Computed values

Calculations on the gas-phase dissociative electron attachment e⁻ + Sc(vinyl)3 → Sc(vinyl)2 + C2H3⁻ with PBE0-D3(BJ)//ωB97X-D3(BJ) (remark: not checked against measurements) yield a thermochemical threshold energy at 0 K of 2.94 eV.

With r2SCAN-D4//ωB97X-D3(BJ), we obtain for the gas-phase dissociative electron attachment e⁻ + NbCl5(NMe3) → NbCl4(NMe3) + Cl⁻ (remark: not checked against measurements) a thermochemical threshold energy at 0 K of -0.59 eV.

With PBE0-D3(BJ)//ωB97X-D3(BJ), we obtain for the gas-phase dissociative ionization e⁻ + Ni(CO)2(NCMe) → Ni(CO)(NCMe)⁺ + CO + 2 e⁻ (NCMe: acetonitrile) (remark: not checked against measurements) a thermochemical threshold energy at 0 K of 7.47 eV.

With ωB97M-V//ωB97X-D3(BJ), we obtain for the gas-phase dissociative electron attachment e⁻ + YCl3(NMe3) → YCl2(NMe3) + Cl⁻ (remark: not checked against measurements) a thermochemical threshold energy at 0 K of 2.24 eV.

With PBE0-D3(BJ)//ωB97X-D3(BJ), we obtain for the gas-phase dissociative electron attachment e⁻ + Sb(SiMe3)Cl2 → Sb(SiMe3)Cl⁻ + Cl (remark: not checked against measurements) a thermochemical threshold energy at 0 K of 1.66 eV.

With r2SCAN-D4//ωB97X-D3(BJ), we obtain for the gas-phase dissociative ionization e⁻ + As(NHMe)3 → As(NHMe)2⁺ + NHMe + 2 e⁻ (remark: not checked against measurements) a thermochemical threshold energy at 0 K of 8.38 eV.

Calculations on dissociative electron attachment to gas-phase TeH(NiPr2) yielding H⁻ and Te(NiPr2) with CCSD(T)//ωB97X-D3(BJ) (remark: not checked against measurements) yield a thermochemical threshold energy at 0 K of 1.72 eV.

With ωB97M-V//ωB97X-D3(BJ), we obtain for the gas-phase dissociative ionization e⁻ + TeMe(OSiMe3) → TeMe + OSiMe3⁺ (rearranged) + 2 e⁻ (remark: not checked against measurements) a thermochemical threshold energy at 0 K of 8.67 eV.

With r2SCAN-D4//ωB97X-D3(BJ), we obtain for the gas-phase ion-pair formation e⁻ + GaMe3(thf) → GaMe2(thf)⁺ + CH3⁻ + e⁻ (thf: tetrahydrofuran) (remark: not checked against measurements) a thermochemical threshold energy at 0 K of 7.94 eV.

With PBE0-D3(BJ)//ωB97X-D3(BJ), we obtain for the gas-phase dissociative electron attachment e⁻ + SbMe2(NEt2) → SbMe(NEt2) + CH3⁻ (remark: not checked against measurements) a thermochemical threshold energy at 0 K of 2.43 eV.

Calculations on the gas-phase ion-pair formation e⁻ + AlH(NMe2) → AlH⁻ + NMe2⁺ (rearranged) + e⁻ with r2SCAN-D4//ωB97X-D3(BJ) (remark: not checked against measurements) yield a thermochemical threshold energy at 0 K of 8.19 eV.

Calculations on the gas-phase dissociative ionization e⁻ + ZrCp(NMe2) → ZrCp⁺ + NMe2 + 2 e⁻ with CCSD(T)//ωB97X-D3(BJ) (remark: not checked against measurements) yield a thermochemical threshold energy at 0 K of 9.44 eV.

With PBE0-D3(BJ)//ωB97X-D3(BJ), we obtain for the gas-phase dissociative ionization e⁻ + Rh(NMe2) → Rh + NMe2⁺ (rearranged) + 2 e⁻ (remark: not checked against measurements; a ground state's spin is unsure; an atom's spin-orbit lowering may be too small) a thermochemical threshold energy at 0 K of 8.01 eV.

With CCSD(T)//ωB97X-D3(BJ), we obtain for the gas-phase dissociative electron attachment e⁻ + ScH(iPr)2 → ScH(iPr) + iPr⁻ (remark: not checked against measurements) a thermochemical threshold energy at 0 K of 3.07 eV.

With CCSD(T)//ωB97X-D3(BJ), we obtain for the gas-phase DEA reaction WClBr4 + e⁻ → WClBr3⁻ + Br (remark: not checked against measurements; a large triples correction) a thermochemical threshold energy at 0 K of -0.34 eV.

With PBE0-D3(BJ)//ωB97X-D3(BJ), we obtain for the gas-phase dissociative electron attachment e⁻ + MgCp(SiH3) → MgCp⁻ + SiH3 (remark: not checked against measurements) a thermochemical threshold energy at 0 K of 1.64 eV.